{"formula": "La7C3I10", "sg": "P-1", "xc": "HSE06", "calculated band gap [eV]": 0.00}
{"formula": "SrRhCuH6", "sg": "P312", "xc": "HSE06", "calculated band gap [eV]": 1.13}
{"formula": "Ge(TeO3)2", "sg": "P21/c", "xc": "r²SCAN", "calculated band gap [eV]": 4.48}
{"formula": "CsMnZrF7", "sg": "Cmcm", "xc": "HSE06", "calculated band gap [eV]": 6.05}
{"formula": "CsK3Na2Bi2", "sg": "P3m1", "xc": "HSE06", "calculated band gap [eV]": 0.44}
{"formula": "RbTiF4", "sg": "Cmcm", "xc": "HSE06", "calculated band gap [eV]": 3.45}
{"formula": "C16H32N8O4PtS4", "sg": "P-1", "xc": "r2SCAN+rVV10", "calculated band gap [eV]": 2.44}
{"formula": "NaLaOsH6", "sg": "F-43m", "xc": "r²SCAN", "calculated band gap [eV]": 2.86}
{"formula": "KIF4", "sg": "I4/mcm", "xc": "HSE06", "calculated band gap [eV]": 4.50}
{"formula": "CoRhIr2", "sg": "Cm", "xc": "HSE06", "calculated band gap [eV]": 0.00}
{"formula": "NaBi(CO3)2", "sg": "Pmc21", "xc": "HSE06", "calculated band gap [eV]": 5.51}
{"formula": "NiPtSnO6", "sg": "P42nm", "xc": "HSE06", "calculated band gap [eV]": 0.52}
{"formula": "SrAg2CuCl6", "sg": "P1", "xc": "HSE06", "calculated band gap [eV]": 1.84}
{"formula": "C15H16N2OS", "sg": "P21", "xc": "r2SCAN+rVV10", "calculated band gap [eV]": 3.38}
{"formula": "Ca2CrWO6", "sg": "P-1", "xc": "HSE06", "calculated band gap [eV]": 0.72}
{"formula": "AmMg2H6", "sg": "P4/mmm", "xc": "HSE06", "calculated band gap [eV]": 0.20}